We ran HISS on Cd on Ti's site in tetragonal SrTiO3 [I4/mcm] (net spin 0 μB at charge 0 and 1 μB at charge -1) (remark: one charge is never the lowest (negative U); depends on the cell's size; may include a distortion of the host itself) and found that its mass-weighted atomic displacement between the relaxed 0 and -1 charge states is 5.44 amu^½ Å and its maximum atomic displacement between charge states 0 and -1 is 0.61 Å.